Computed values

Task: estimate the HISS+SOC result for a (100) film of CoGe2 (about 7 Å thick, with Pt for the outermost Co).
Answer: calculated band gap Eg 0.00 eV

Q: What does r²SCAN+rVV10 give for Ta2Co(100) surface in I4/mcm (6.1 Å film)?
A: The WF is 3.60 eV.

Task: estimate the r²SCAN+SOC result for the (11-20) surface of MgPbF6 in R-3 (10.6 Å film).
Answer: calculated minimum direct band gap 3.283 eV

Q: What does HSE12 give for a neutral missing Zn atom (12-fold site) in CaZn2 in P63/mmc (36-atom cell)?
A: The average DOS within approximately ±0.4 eV of the Fermi level is 0.345 states/eV per atom.

Task: estimate the HSE06 result for ScNb2O6(010) surface in P21/c (4.8 Å film) (remark: doubtful: the k-points may have missed a band edge, or a crossing of bands).
Answer: valence band maximum below the vacuum level 3.96 eV

Q: What does r²SCAN give for Rh3In4(0001) surface in R-3m (7.2 Å film)?
A: The E_surf is 1.10 J/m^2.

Task: estimate the r²SCAN+D3(BJ)-ATM result for Ti6CN2(001) surface in P42/mnm (18.2 Å film).
Answer: average DOS within approximately ±0.2 eV of the Fermi level 0.651 states/eV per atom

Task: estimate the r²SCAN+rVV10 result for a substitutional Mn impurity at the Ir site in Sr4IrO6 in R-3c (1 in 4).
Answer: calculated widest gap in the density of states around EF 1.463 eV and calculated ε(lowest unoccupied) − ε(highest occupied) 0.000 eV

Q: What does r²SCAN give for Ni3AuBi8(0001) surface in R-3 (11.2 Å film)?
A: The average nearest-neighbor distance ⟨dNN⟩ is 2.613 Å, the separation of the film's two opposite outermost atomic planes is 9.936 Å and the smallest interatomic separation is 2.507 Å.

Task: estimate the r²SCAN+SOC result for a substitutional S impurity at the Sb site (site 3 of 3) in In6AsSb5 in P-1 (1 in 10).
Answer: average DOS within approximately ±0.4 eV of the Fermi level 0.465 states/eV per atom

Task: estimate the r²SCAN result for CrRh2(001) surface in I41/amd (5.6 Å film) (remark: doubtful: it includes the strain energy of another functional's geometry).
Answer: E_surf 2.44 J/m^2

Task: estimate the HSE06 result for a neutral missing S atom in Zr2S in P63/mmc (24-atom cell, S-rich) (remark: doubtful: it includes the strain energy of another functional's geometry).
Answer: formation energy E_f 4.76 eV

Q: What does r²SCAN give for a substitutional B impurity at the Si site in TiSiC2 in P3m1 (1 in 9) (remark: doubtful: the moment doesn't fit the electron count, so bands are partly filled on this k-mesh)?
A: The total spin magnetic moment of the cell is 0.555 μ_B and the maximum local spin moment is 0.056 μ_B.

Task: estimate the r²SCAN+SOC result for a substitutional Si impurity at the Ga site (site 2 of 3) in Y2IrPd3Ga4 in P-4m2 (1 in 12) (remark: doubtful: it includes the strain energy of another functional's geometry).
Answer: energy of substitution -0.05 eV

Task: estimate the PBEsol result for La2Fe3CoAs2N2 in Cm.
Answer: magnetization M 0.00 μ_B/atom

Task: estimate the PBEsol result for W2CoPt in I4/mmm.
Answer: average DOS within approximately ±0.4 eV of the Fermi level 0.740 states/eV per atom